At the r2SCAN+rVV10 level, SiH3(NMe2) adsorbed on AlN(0001), with OH on three in four of the top Al atoms and H2O on the rest (coverage 1.00 per nm², reacted: SiC2H10N (with H from the surface, unbound)) (remark: not checked against measurements; the slab has an unscreened polarization field; the surface is metastable, as it has a lower form; other products may be lower) shows a ΔE_ads, reactive, from the gas phase (exothermic < 0) of -0.64 eV.
At the r2SCAN+rVV10 level, acetic acid adsorbed on hydroxylated tetragonal SrTiO3(001), SrO-ended, with 3.3 OH that bridge two Sr and 3.3 lattice OH per nm² (coverage 0.83 per nm², reacted: split into C2H3O2 (on Sr) and H (on O), 1 O-H bond opened) (remark: not checked against measurements; the real surface's reconstruction is left out; the surface is metastable, as it has a lower form; other products may be lower) shows a ΔE_ads, reactive, from the gas phase (exothermic < 0) of -2.16 eV.
At the rev-vdW-DF2//r2SCAN+rVV10 level, Ta(NMe2)5 adsorbed on hydroxylated wurtzite ZnO(10-10), with 3.0 terminal OH, 3.0 bridging OH and 3.0 H2O per nm² (coverage 0.75 per nm², reacted: TaC10H31N5 (with H from the surface, on O)) (remark: not checked against measurements; other products may be lower) shows a ΔE_ads, reactive, from the gas phase (exothermic < 0) of -1.65 eV.
At the ωB97M-V//r2SCAN+rVV10 level, SiMe3Cl adsorbed on fluorinated monoclinic ZrO2(001), with 7.5 bridging F per nm² (coverage 0.93 per nm², reacted: split into SiC3H9 (on O) and Cl (on Zr), 1 Si-Cl bond opened) (remark: not checked against measurements; other products may be lower) shows a ΔE_ads, reactive, from the gas phase (exothermic < 0) of -1.49 eV.
According to ωB97M-V//r2SCAN+rVV10, ZnEt2 adsorbed on Ge(100)-(2×1), with one SH and one H on each dimer, and every SH on the same side of the row (coverage 0.78 per nm², reacted: split into ZnC2H6S (with SH from the surface, unbound) and C2H5 (on Ge), 1 Zn-C bond opened) (remark: not checked against measurements; other products may be lower) has a ΔE_ads, reactive, from the gas phase (exothermic < 0) of -1.20 eV.
At the ωB97M-V//r2SCAN+rVV10 level, atomic N adsorbed on β-Si3N4(0001) with 6.0 Cl and 6.0 NH per nm² (coverage 0.67 per nm², reacted: NCl (with Cl from the surface, on Si)) (remark: not checked against measurements; other products may be lower) shows a ΔE_ads, reactive, from the gas phase (exothermic < 0) of -1.51 eV.
At the HSE06-D3//r2SCAN+rVV10 level, Ta(NtBu)(NEt2)3 adsorbed on hydroxylated rutile SnO2(110), with 4.7 terminal OH and 4.7 bridging OH per nm² (coverage 0.58 per nm², reacted: TaC16H40N4 (with H from the surface, on O)) (remark: not checked against measurements; depends on the slab's thickness; other products may be lower) shows a ΔE_ads, reactive, from the gas phase (exothermic < 0) of -2.01 eV.
At the rev-vdW-DF2 level, WCl5 on bare C54-phase TiSi2(001) (coverage 0.64 per nm², reacted: split into WCl4 (on Si and Ti) and Cl (on Ti), 1 W-Cl bond opened) (remark: not checked against measurements; the thin slab distorts; the surface is metastable, as it has a lower form; other products may be lower) shows a ΔE_ads, reactive, from the gas phase (exothermic < 0) of -7.12 eV.
At the r2SCAN+rVV10 level, hexafluoroacetylacetone (enol) adsorbed on bare Ti(0001) (coverage 0.84 per nm², reacted: split into C5HO2F4 (on Ti), 2 × F (on Ti) and H (on Ti), 1 O-H and 2 C-F bonds opened) (remark: this method missed its lab check; the slab's magnetism is unchecked; the slab's magnetism is probably much exaggerated; other products may be lower) shows a ΔE_ads, reactive, from the gas phase (exothermic < 0) of -11.05 eV.
At the rev-vdW-DF2//r2SCAN+rVV10 level, SiH2I2 adsorbed on bare GaN(10-10) (coverage 1.01 per nm², reacted: split into SiH2I (on Ga and N) and I (on Ga), 1 I-Si bond opened) (remark: not checked against measurements; other products may be lower) shows a ΔE_ads, reactive, from the gas phase (exothermic < 0) of -3.24 eV.
At the ωB97M-V//r2SCAN+rVV10 level, SiH2Cl2/hydroxylated MgO(111) with 13.1 bridging OH nm⁻² (coverage 1.09 per nm², reacted: split into SiH2 (on O) and 2 × Cl (unbound), 2 Si-Cl bonds opened) (remark: not checked against measurements; other products may be lower) shows a ΔE_ads, reactive, from the gas phase (exothermic < 0) of -0.85 eV.
At the rev-vdW-DF2//r2SCAN+rVV10 level, HBr/m-WO3(001) (clean surface) (coverage 0.92 per nm², reacted: split into Br (on W) and H (on O), 1 Br-H bond opened) (remark: not checked against measurements; other products may be lower) shows a ΔE_ads, reactive, from the gas phase (exothermic < 0) of -0.59 eV.